First-principles data

PBEsol ΔSCF on r²SCAN+rVV10 geometries predicts that a C atom (in C3NiO3; bonded to O and Ni) of the adsorbed product of the step Ni(CO)4 → Ni(CO)3* + CO* on adsorbate-free Rh(111) (θ = 1.01 nm⁻²) (remark: not checked against measurements; the product may have lower forms) has a C 1s CLS with the bare substrate's work function added, vs. gaseous Ni(CO)4 (C site bonded to O and Ni) of -2.81 eV. PBEsol ΔSCF on r²SCAN+rVV10 geometries gives a C atom (in C5HF6O2; bonded to O and 2 C; one of 2 alike) of reacted hexafluoroacetylacetone (enol) (split into C5HF6O2 (on Hf) and H (on O)) on aminated monoclinic HfO2(001) with 3.8 × 10¹⁴ cm⁻² bridging NH2 and 3.8 × 10¹⁴ cm⁻² bridging OH (θ = 0.95 nm⁻²) (remark: not checked against measurements; the surface is metastable, as it has a lower form; other products may be lower; less sure, as electrons probably drifted into a level that the hole pulls down) a core-level C 1s binding-energy shift (relative to C bonded to O and 2 C in gaseous Hhfac, a mean over 2 such atoms) of -2.54 eV. r²SCAN ΔSCF on r²SCAN+rVV10 geometries predicts that a C atom (in C12H29N3Ta; bonded to 3 H and C; one of 7 alike) of the adsorbed product of the step O-H* + Ta(NtBu)(NEt2)3 → O-Ta(NtBu)(NEt2)2* + HNEt2 on hydroxyl-covered hexagonal La2O3(0001) bearing 10.0 OH groups per square nanometer (θ = 0.83 nm⁻²) (remark: not checked against measurements; one of several forms of this termination; the surface is metastable, as it has a lower form; the product may have lower forms; a little less sure, as it converged slowly) has a core-level C 1s binding-energy shift (relative to C bonded to 3 H and C in gaseous Ta(NtBu)(NEt2)3, C-C 1.53 Å) of -1.38 eV and a final-state (screening) part of the C 1s shift (relative to C bonded to 3 H and C in gaseous Ta(NtBu)(NEt2)3, C-C 1.53 Å) of -0.93 eV. r²SCAN ΔSCF on r²SCAN+rVV10 geometries predicts that a C atom (in C2H2; bonded to H and C, and to Si of the surface) of reacted C2H2 (turned into C2H2Cl (with Cl from the slab, on Si)) on Cl-terminated Si(100)-(2×1) (one Cl per dimer atom) (θ = 0.85 nm⁻²) (remark: not checked against measurements; other products may be lower) has a C 1s core-level shift (CLS) referenced to the C with H and C as bonded neighbors in isolated gas-phase C2H2 of -2.21 eV, an initial-state contribution to the C 1s XPS shift relative to C bonded to H and C in the isolated C2H2 molecule of 0.79 eV and a final-state (screening) part of the C 1s shift relative to C bonded to H and C in gaseous C2H2 of -3.00 eV. HSE06 ΔSCF on r²SCAN+rVV10 geometries gives a C atom (in a molecule with no bond to the surface; bonded to O and Co; one of 6 alike) of intact adsorbed dicobalt hexacarbonyl tert-butylacetylene on β-Si3N4(0001) with 6.0 NH2 and 6.0 NH per nm² (coverage 0.67 per nm²) (remark: not checked against measurements; less sure, as electrons probably drifted into a level that the hole pulls down) a core-level C 1s binding-energy shift (relative to C bonded to O and Co in gaseous CCTBA, a mean over 6 such atoms) of -0.97 eV. PBEsol ΔSCF on r²SCAN+rVV10 geometries predicts that a C atom (in C4H10NSi; bonded to 2 H, N and C; one of 2 alike) of reacted SiH3(NEt2) (split into C4H10NSi (on Ir) and 3 × H (on Ir)) on adsorbate-free Ir(111) (θ = 0.98 nm⁻²) (remark: not checked against measurements; other products may be lower; the hole is probably overscreened in this small cell; a charge-transfer final state, so the main line may lie higher) has a core-level C 1s binding-energy shift (relative to C bonded to 2 H, N and C in gaseous SiH3(NEt2), after adding the adsorbate-free surface's work function) of -0.14 eV. PBEsol ΔSCF on r²SCAN+rVV10 geometries predicts that a C atom (in C8H26N4Zr; bonded to 3 H and N; one of 8 alike) of reacted Zr(NMe2)4 (turned into C8H26N4Zr (with H2 from the slab, on O)) on hydroxylated anatase TiO2(001) surface (4.7 terminal OH/nm²) (θ = 0.78 nm⁻²) (remark: not checked against measurements; the real surface's full reconstruction is left out; other products may be lower) has a C 1s core-level shift (CLS) vs. gas-phase Zr(NMe2)4 C bonded to 3 H and N, mean of 8 alike atoms of 0.25 eV. PBEsol ΔSCF on HSE06 geometries gives a C atom (bonded to 1 H at 1.10 Å and 3 Si at 1.92 to 1.97 Å; bonded to the added H; 3.8 Å into the 4H-SiC from the interface at the Si face (0001) of 4H-SiC) at interstitial H (charge +1; 4.5 Å into the 4H-SiC from the interface at the Si face (0001) of 4H-SiC) in a stack of polar-face SiO2/4H-SiC interface model 3 (remark: atoms' shifts narrowly missed their lab check; one small model of the interface) an E_B(C 1s) − ⟨E_B⟩(C 1s inside defect-free 4H-SiC) of 1.48 eV, an initial-state contribution to the C 1s core-level shift relative to the mean line position inside defect-free 4H-SiC of 1.47 eV and a C 1s final-state shift with respect to the mean line in the interior of pristine 4H-SiC of 0.01 eV. HSE06 ΔSCF on r²SCAN+rVV10 geometries predicts that a C atom (bonded to 3 H and In, and to Zr of the surface) of intact adsorbed InMe3 on hydroxyl-covered monoclinic ZrO2(-111) with a bridging OH density of 4.5 × 10¹⁴ cm⁻² (θ = 0.75 nm⁻²) (remark: not checked against measurements; a bond of the surface opens) has a shift in carbon 1s binding energy from that of carbon bonded to 3 H and In in trimethylindium vapour of -1.24 eV. PBEsol ΔSCF on r²SCAN+rVV10 geometries predicts that a C atom (in C8H13Pt; bonded to 3 C) of reacted Pt(MeCp)Me3 (split into C8H13Pt (on Ge and Si) and CH3 (on Si)) on Si0.5Ge0.5(100)-p(2×2) (clean, asymmetric-dimer model) (θ = 0.82 nm⁻²) (remark: not checked against measurements; one random arrangement of the alloy; other products may be lower; less sure, as electrons probably drifted into a level that the hole pulls down) has a core-level C 1s binding-energy shift (relative to C bonded to 3 C and Pt in gaseous Pt(MeCp)Me3) of -1.09 eV. r²SCAN ΔSCF on r²SCAN+rVV10 geometries gives a C atom (bonded to H and 2 C, and to Cu of the surface; one of 2 alike) of intact adsorbed benzaldehyde on bare Cu(111) (coverage 1.14 per nm²) (remark: not checked against measurements) a core-level C 1s binding-energy shift (relative to C bonded to H and 2 C in gaseous benzaldehyde, C-C 1.38 to 1.39 Å, after adding the adsorbate-free surface's work function) of -1.42 eV, an initial-state part of the C 1s shift (relative to C bonded to H and 2 C in gaseous benzaldehyde, C-C 1.38 to 1.39 Å, after adding the adsorbate-free surface's work function) of 1.43 eV and a final-state (screening) part of the C 1s shift (relative to C bonded to H and 2 C in gaseous benzaldehyde, C-C 1.38 to 1.39 Å, after adding the adsorbate-free surface's work function) of -2.85 eV. r²SCAN ΔSCF on r²SCAN+rVV10 geometries gives a C atom (in C4H10GaO3; bonded to 2 H, C and Ga; one of 2 alike) of the adsorbed product of the step O-GaEt2* + O3 → O-GaEt(CH2CH2-OOOH)* (earlier: GaEt3 binds at O-H and loses Et as C2H6) on hydroxylated α-cristobalite SiO2(101) (single silanols, 4.9 OH/nm²) (θ = 0.61 nm⁻²) (remark: not checked against measurements; the product may have lower forms) a C 1s binding energy shift referenced to C bonded to 2 H, C and Ga in gaseous triethylgallium of -0.09 eV, an initial-state C 1s core-level binding-energy shift relative to C bonded to 2 H, C and Ga in GaEt3(g) of 0.51 eV and a final-state (screening) part of the C 1s shift (relative to C bonded to 2 H, C and Ga in gaseous GaEt3) of -0.60 eV. r²SCAN ΔSCF on r²SCAN+rVV10 geometries predicts that a C atom (in C2H5Zn; bonded to 2 H, C and Zn) of the adsorbed product of the step ZnEt2 → ZnEt* + Et* on W(110), with half a layer of O in threefold hollows (2×1) (coverage 0.88 per nm²) (remark: not checked against measurements; the product may have lower forms) has a core-level C 1s binding-energy shift (relative to C bonded to 2 H, C and Zn in gaseous ZnEt2, after adding the adsorbate-free surface's work function) of -1.23 eV, an initial-state part of the C 1s shift (relative to C bonded to 2 H, C and Zn in gaseous ZnEt2, after adding the adsorbate-free surface's work function) of 0.77 eV and a final-state (screening) part of the C 1s shift (relative to C bonded to 2 H, C and Zn in gaseous ZnEt2, after adding the adsorbate-free surface's work function) of -2.00 eV. RPBE ΔSCF on r²SCAN+rVV10 geometries gives a C atom (bonded to H and 2 C, and to Mo of the surface) of intact adsorbed HfCp(NMe2)3 on bare Mo(110) (coverage 0.89 per nm²) (remark: not checked against measurements; partly dissociated, with a bond stretched by over 18%) a core-level C 1s binding-energy shift (relative to C bonded to H, 2 C and Hf in gaseous HfCp(NMe2)3, after adding the adsorbate-free surface's work function) of -1.19 eV. RPBE ΔSCF on r²SCAN+rVV10 geometries gives a C atom (in C16H40N4Ta, which has no bond to the surface; bonded to 2 H, N and C; one of 6 alike) of reacted Ta(NtBu)(NEt2)3 (turned into C16H40N4Ta (with H from the slab, with no bond to the surface)) on ruthenium (0001) bearing a complete H adlayer in the fcc positions (θ = 0.63 nm⁻²) (remark: not checked against measurements; other products may be lower; the hole is probably overscreened in this small cell; a charge-transfer final state, so the main line may lie higher) a core-level C 1s binding-energy shift (relative to C bonded to 2 H, N and C in gaseous Ta(NtBu)(NEt2)3, a mean over 6 such atoms, after adding the adsorbate-free surface's work function) of 1.06 eV. PBEsol ΔSCF on r²SCAN+rVV10 geometries gives a C atom (bonded to O and Co, and to O of the surface) of intact adsorbed dicobalt hexacarbonyl tert-butylacetylene on bare α-Al2O3(0001) (coverage 0.73 per nm²) (remark: not checked against measurements; a bond of the surface opens; less sure, as electrons probably drifted into a level that the hole pulls down) a core-level C 1s binding-energy shift (relative to C bonded to O and Co in gaseous CCTBA, a mean over 6 such atoms) of -0.02 eV. HSE06 ΔSCF on r²SCAN+rVV10 geometries gives a C atom (in C5HF6O2, which has no bond to the surface; bonded to 3 F and C; one of 2 alike) of reacted hexafluoroacetylacetone (enol) (split into C5HF6O2 (with no bond to the surface) and H (on N)) on GaN(0001) with NH2 (θ = 3/4) and NH3 (θ = 1/4) coadsorbed on separate top-layer Ga atoms (θ = 0.95 nm⁻²) (remark: not checked against measurements; the slab has an unscreened polarization field; other products may be lower) a carbon 1s core-level shift relative to C bonded to 3 F and C in hexafluoroacetylacetone vapour, averaged over 2 such atoms of -2.89 eV. PBEsol ΔSCF on r²SCAN+rVV10 geometries predicts that a C atom (bonded to 3 F and C; one of 2 alike) of intact adsorbed hexafluoroacetylacetone (enol) on clean c-TaN(100) with a distorted structure (θ = 0.65 nm⁻²) (remark: not checked against measurements; the thin slab distorts; the surface is metastable, as it has a lower form; the slab is probably too thin, so it may be 0.4 eV off) has a core-level C 1s binding-energy shift (relative to C bonded to 3 F and C in gaseous Hhfac, a mean over 2 such atoms, after adding the adsorbate-free surface's work function) of -3.24 eV. RPBE ΔSCF on r²SCAN+rVV10 geometries gives a C atom (in C2H6ClSi; bonded to 3 H and Si; one of 2 alike) of reacted SiMe2Cl2 (split into C2H6ClSi (on Si and Ti) and Cl (on Ti)) on bare C54-TiSi2(001) (coverage 0.64 per nm²) (remark: not checked against measurements; the thin slab distorts; the surface is metastable, as it has a lower form; other products may be lower) a core-level C 1s binding-energy shift (relative to C bonded to 3 H and Si in gaseous SiMe2Cl2, after adding the adsorbate-free surface's work function) of -2.17 eV. RPBE ΔSCF on r²SCAN+rVV10 geometries predicts that a C atom (in C2H6N; bonded to 3 H and N; one of 2 alike) of reacted Sn(NMe2)4 (split into C6H18N3Sn (on Ni and Si) and C2H6N (on Si)) on NiSi(010) (clean surface, Pnma indexing, b = shortest axis) (θ = 0.44 nm⁻²) (remark: not checked against measurements; the thin slab distorts; the surface is metastable, as it has a lower form; other products may be lower) has a Fermi-referenced carbon 1s binding energy plus the adsorbate-free surface's work function, minus the 1s binding energy of carbon bonded to 3 H and N in gaseous Sn(NMe2)4 of -1.02 eV. r²SCAN ΔSCF on r²SCAN+rVV10 geometries gives a C atom (in C5H5Mg; bonded to H, 2 C and Mg; one of 5 alike) of the adsorbed product of the step N-H* + MgCp2 → N-Mg(C5H5)* + CpH on TiN(111), with a full layer of NH in the places of the next N (coverage 1.08 per nm²) (remark: not checked against measurements; an idealized termination; the product may have lower forms; the hole is probably overscreened in this small cell) a core-level C 1s binding-energy shift (relative to C bonded to H, 2 C and Mg in gaseous MgCp2, after adding the adsorbate-free surface's work function) of -2.41 eV and a final-state (screening) part of the C 1s shift (relative to C bonded to H, 2 C and Mg in gaseous MgCp2, after adding the adsorbate-free surface's work function) of -1.35 eV. RPBE ΔSCF on r²SCAN+rVV10 geometries gives a C atom (in CH3; bonded to 3 H, and to Al of the surface) of the adsorbed product of the step GaMe3 → GaMe2* + Me* on adsorbate-free Al(111) (θ = 0.91 nm⁻²) (remark: not checked against measurements; the product may have lower forms) a chemical shift ΔE_b of the C 1s core level, vacuum-referenced by adding the adsorbate-free surface's work function, relative to C bound to 3 H and Ga in an isolated Ga(CH3)3 molecule of -2.45 eV. r²SCAN ΔSCF on r²SCAN+rVV10 geometries predicts that a C atom (bonded to 3 H and N; C-N 1.47 Å; one of 6 alike) of intact adsorbed Ti(NMe2)4 on bare RuAl(110) (coverage 1.00 per nm²) (remark: not checked against measurements) has a core-level C 1s binding-energy shift (relative to C bonded to 3 H and N in gaseous Ti(NMe2)4, a mean over 8 such atoms, after adding the adsorbate-free surface's work function) of -0.66 eV, an initial-state part of the C 1s shift (relative to C bonded to 3 H and N in gaseous Ti(NMe2)4, a mean over 8 such atoms, after adding the adsorbate-free surface's work function) of 1.50 eV and a final-state (screening) part of the C 1s shift (relative to C bonded to 3 H and N in gaseous Ti(NMe2)4, a mean over 8 such atoms, after adding the adsorbate-free surface's work function) of -2.16 eV. PBEsol ΔSCF on r²SCAN geometries gives C on As's site next to Te on As's site in zinc-blende AlAs (F-43m) (charge 0, atom: C with 4 Al at 1.99 to 2.02 Å, part of the defect) (remark: such values missed their lab check; one k-point can split like atoms by about 0.3 eV) a C 1s core-level shift with respect to C_As in the -1 charge state of 0.34 eV. PBEsol ΔSCF on r²SCAN geometries gives C on As's site next to Sn on In's site in CuAu-I ordered InGaAs2 (P-4m2) (In and Ga in alternate (001) planes (the real alloy is mostly random), charge 0, atom: C with 2 Ga at 2.07 Å, 1 Sn at 2.21 Å and 1 In at 2.29 Å, part of the defect) (remark: such values missed their lab check; one k-point can split like atoms by about 0.3 eV) a C 1s core-level shift with respect to C_As in the -1 charge state of 0.57 eV. PBEsol ΔSCF on r²SCAN+rVV10 geometries gives a C atom (bonded to 3 H and N; C-N 1.45 Å; one of 6 alike) of intact adsorbed Hf(NMe2)4 on AlN(0001), with three F for every four top Al atoms (coverage 1.00 per nm²) (remark: not checked against measurements; the slab has an unscreened polarization field; partly dissociated, with a bond stretched by over 18%; a bond of the surface opens) a C 1s CLS referenced to C bonded to 3 H and N in free Hf(NMe2)4, average of 8 like atoms of 0.40 eV. PBEsol ΔSCF on r²SCAN+rVV10 geometries gives a C atom (bonded to H and 2 O) of intact adsorbed HCOOH on hydroxylated (010) face of beta-Ga2O3 bearing 5.8 terminal and 5.8 bridging OH groups per square nanometer (θ = 0.73 nm⁻²) (remark: not checked against measurements; partly dissociated, with a bond stretched by over 18%; at best metastable, as a reacted form is lower; less sure, as electrons probably drifted into a level that the hole pulls down) a ΔBE(C 1s) vs. C bonded to H and 2 O in HCOOH(g) of -1.49 eV. r²SCAN ΔSCF on r²SCAN+rVV10 geometries predicts that a C atom (in CH3Ga; bonded to 3 H and Ga) of reacted GaMe3 (split into CH3Ga (on Ta) and 2 × CH3 (on Ta)) on adsorbate-free Ta(110) (θ = 0.81 nm⁻²) (remark: not checked against measurements; other products may be lower; a charge-transfer final state, so the main line may lie higher) has a chemical shift ΔE_b of the C 1s core level, vacuum-referenced by adding the adsorbate-free surface's work function, relative to C bound to 3 H and Ga in an isolated Ga(CH3)3 molecule of -1.02 eV and a final-state (screening) part of the C 1s shift (relative to C bonded to 3 H and Ga in gaseous GaMe3, after adding the adsorbate-free surface's work function) of -2.16 eV. r²SCAN ΔSCF gives Cl on C's site next to a vacancy of C in 4H-SiC (P63mc) (4H polytype, charge +3, on the C site with 4 Si at 1.89 Å and the C site with 4 Si at 1.88 to 1.90 Å, atom: C with 4 Si at 1.82 to 1.91 Å, 3.1 Å from the defect) (remark: such values missed their lab check) a C 1s core-level shift relative to the same site in the perfect crystal of 1.45 eV, a C 1s core-level binding energy shift relative to the average over C sites in the perfect crystal of 1.42 eV, an initial-state C 1s binding-energy shift with respect to the corresponding site in the pristine crystal of 1.54 eV and a final-state term of the C 1s CLS (referenced to the equivalent site in the defect-free bulk) of -0.09 eV.